Calculated properties

Crystal, Symmetry, Theory, Volume [Å³ per atom]
monoclinic SnC3Si6, Cm, DFT (r2SCAN), 15
tetragonal ordered Cs0.5Rb0.5MgAs, P4mm, vdW-DF3-opt1, 29